Computed values

ilmenite-type CaSnO<sub>3</sub>, neutral O vacancy by r²SCAN => M<sub>tot</sub>(with vacancy) − M<sub>tot</sub>(pristine) 0.00 μB
ThIr2O6 [P-31m], neutral O vacancy by r²SCAN => M<sub>tot</sub>(with vacancy) − M<sub>tot</sub>(pristine) 0.00 μB
ordered Mg<sub>0.5</sub>Hg<sub>0.5</sub>Te [I-42d], neutral Hg vacancy by r2SCAN+rVV10 => M<sub>tot</sub>(with vacancy) − M<sub>tot</sub>(pristine) 0.00 μB
kotoite-type Mg<sub>3</sub>(BO<sub>3</sub>)<sub>2</sub>, neutral O vacancy by r²SCAN => M<sub>tot</sub>(with vacancy) − M<sub>tot</sub>(pristine) 0.00 μB
MnRuAs2 [Pmn21], neutral Mn vacancy by r²SCAN => M<sub>tot</sub>(with vacancy) − M<sub>tot</sub>(pristine) -5.32 μB
Ti<sub>5</sub>Si<sub>3</sub> [I4/mcm], neutral Ti vacancy by GGA-PBEsol => M<sub>tot</sub>(with vacancy) − M<sub>tot</sub>(pristine) 0.00 μB
Th4Ru7Sb6 [Im-3m], neutral Ru vacancy by r2SCAN+rVV10 => M<sub>tot</sub>(with vacancy) − M<sub>tot</sub>(pristine) 0.00 μB
CoAl4 [Cmmm], neutral Co vacancy by r²SCAN => M<sub>tot</sub>(with vacancy) − M<sub>tot</sub>(pristine) 0.00 μB